Calculated properties

With r²SCAN+rVV10, we obtain for the band of the Si-Ge stretch of GeH3 bonded to Si (mixed with the motion of the slab's own bonds; 2 modes per cell) at the reacting site after the step Ge2H6(g) → GeH3* + GeH3* (at the two atoms of one dimer (bare Si and bare Si)) on otherwise hydrogen-saturated 2×1 silicon (001) surface (A_cell = 2.4 nm²) (remark: the product may have lower forms; less sure, as it couples to atoms that were held) a share of the named motion in the band of 53 %.